Calculated properties

compound & symmetry & case & theory & result \\
\hline
AgInPBr & P2/m & pressure: 6 GPa & DFT-PBEsol & distance from bromine to the furthest atom in its first coordination sphere 2.950 Å; relative volume change -7.899 % \\
BiSeBr & Pnma & +0.8% uniaxial strain parallel to [100] & PBE+D3(BJ) & distance from bromine to the furthest atom in its first coordination sphere 3.068 Å \\
MoTe4Br & P-1 & pressure: 2 GPa & r2SCAN+D3(BJ) & distance from bromine to the furthest atom in its first coordination sphere 3.127 Å; relative volume change -6.774 % \\
ordered LiCl0.8Br0.2 & Immm & pressure: 10 GPa & DFT-PBEsol & distance from bromine to the furthest atom in its first coordination sphere 2.493 Å; relative volume change -17.65 % \\
alpha-SeBr & - & (010) in-plane biaxial strain of -0.8% & rev-vdW-DF2 & distance from bromine to the furthest atom in its first coordination sphere 2.468 Å; εzz (z normal to the (010) plane) 0.380 % \\
CsSrBr3 & Pnma & - & DFT-PBEsol & distance from bromine to the furthest atom in its first coordination sphere 3.012 Å \\
Ag5Cl4Br & C2/m & +1.5% biaxial strain in the (001) plane & DFT-PBEsol & distance from bromine to the furthest atom in its first coordination sphere 2.831 Å; εzz (z normal to the (001) plane) -2.245 % \\
Cs2Ge2Br3I3 & Pmmm & at 1.5 GPa & DFT-PBE & distance from bromine to the furthest atom in its first coordination sphere 2.871 Å; relative volume change -6.213 % \\